According to r²SCAN+rVV10, the (0001) surface of Sr6P3N (R-3) (remark: may be polar) has a surface energy σ of 0.73 J/m^2. According to r²SCAN, GeHf₂Sb₂Zn (#115) has a modulus of rigidity (G) of 44 GPa and a Young's modulus E of 115 GPa. According to r²SCAN, BaNNbSi (#129) has a net magnetization of 0.00 μB/atom. At the r²SCAN level, Ca₂Lu₂O₉Si₂ (#14) shows a net magnetization of 0.00 μB/atom.